{"formula": "Sc3ZrN4", "sg": "Pm-3m", "case": "(100) surface", "xc": "DFT-r2SCAN", "surface energy σ [J/m^2]": 1.47}
{"formula": "CdSnAsP (0 2 1)", "sg": "Cc", "xc": "DFT-r2SCAN", "surface energy σ [J/m^2]": 0.62}
{"formula": "NaInS2 (1 0 2)", "sg": "I-42d", "xc": "r²SCAN+rVV10", "surface energy σ [J/m^2]": 0.63}
{"formula": "PtSi2 (1 0 1)", "sg": "Pnnm", "xc": "DFT-r2SCAN", "surface energy σ [J/m^2]": 0.91}
{"formula": "MgV2O6 (0 1 0)", "sg": "P-1", "xc": "r²SCAN+U", "surface energy σ [J/m^2]": 0.52}
{"formula": "Sc3TiO6 (10-10)", "sg": "R-3", "xc": "DFT-r2SCAN", "remark": "may be polar", "surface energy σ [J/m^2]": 1.50}
{"formula": "In2AlP3 (1 1 0)", "sg": "Imm2", "xc": "DFT-r2SCAN", "surface energy σ [J/m^2]": 1.03}
{"formula": "Mg3OsO6 (3-2-12)", "sg": "R-3", "xc": "DFT-r2SCAN", "surface energy σ [J/m^2]": 1.19}
{"formula": "GeMoO4 (3 1 -1)", "sg": "C2/m", "xc": "DFT-r2SCAN", "surface energy σ [J/m^2]": 1.10}
{"formula": "Sr4BiNTe", "sg": "P4/nmm", "case": "(001) surface", "xc": "r²SCAN+rVV10", "surface energy σ [J/m^2]": 0.36}
{"formula": "Nb3Mo3AlSn", "sg": "Pmm2", "case": "(010) surface", "xc": "r²SCAN+rVV10", "surface energy σ [J/m^2]": 2.67}
{"formula": "1T-FeCl2", "sg": "P-3m1", "case": "(0001) surface", "xc": "r²SCAN+rVV10", "surface energy σ [J/m^2]": 0.12}